Calculated properties

tetragonal Pt2Si, substrate: Si(001); DFT (r2SCAN); epitaxial strain on Si(001) (best simple match) 2.4 %; ε_misfit on Si(001) (best match with symmetry retained) 2.4 %; ε_misfit for the best simple lattice match to Si(001) without symmetry breaking 2.4 %; minimum coincidence cell area A_min on Si(001) (misfit ≤ 2%) 163 Å²